According to rigid-ion Morse (force field), Ruddlesden-Popper Sr2TiO4 (space group I4/mmm) (under biaxial strain of +0.5% in the (110) plane) has an E_strained − E_unstrained of 0.555 meV/atom and an average in-plane stress (tensile positive) of 1.274 GPa.
At the r2SCAN+rVV10 level, tetragonal Pb3Sn2SeTe4 (space group I4mm) (-1.2% uniaxial deformation along [100]) shows an E_strained − E_unstrained of 0.779 meV/atom and a uniaxial stress σ (positive in tension) of -0.640 GPa.
At the DFT-r2SCAN level, hexagonal Al4SiC4 (+3% uniaxial deformation along [1-100]) shows an E_strained − E_unstrained of 10.20 meV/atom and a uniaxial stress σ (positive in tension) of 9.573 GPa.
According to vdW-DF-cx, monoclinic CaWO4 (space group P2/c) (under biaxial strain of +0.8% in the (100) plane) has an E_strained − E_unstrained of 0.905 meV/atom and an average in-plane stress (tensile positive) of 1.436 GPa.
At the DFT (LDA) level, cristobalite-type BAsO4 (space group I-4) (under biaxial strain of +2.4% in the (110) plane, other dimensions fixed) shows an E_strained − E_unstrained of 5.968 meV/atom and an average in-plane stress (tensile positive) of 3.545 GPa.
According to DFT-PBEsol, PbB2SnO6 (space group R-3) (+3% uniaxial strain along [0001]) has an E_strained − E_unstrained of 2.475 meV/atom and a uniaxial stress σ (positive in tension) of 2.219 GPa.
According to Tersoff (force field), hexagonal SiGe (space group P-6m2) (+2.4% shear deformation between [0001] and [11-20]) has an E_strained − E_unstrained of 1.914 meV/atom and a shear stress component of 1.198 GPa.
According to r2SCAN+D3(BJ)-ATM, trigonal InAlWO6 (space group P-31c) (under biaxial strain of +2% in the (0001) plane) has an E_strained − E_unstrained of 10.57 meV/atom and an average in-plane stress (tensile positive) of 7.637 GPa.